Computed values

MgCd2ZnS2O2 in Pm; DFT (PBEsol); bulk modulus: 85 GPa
TiRuGa in P-62m; DFT (PBEsol); bulk modulus: 194 GPa
trigonal RuZrCl6 in P31m; rVV10; bulk modulus: 19 GPa
In2AlGaSbAs3 in Cm; DFT (PBEsol); bulk modulus: 57 GPa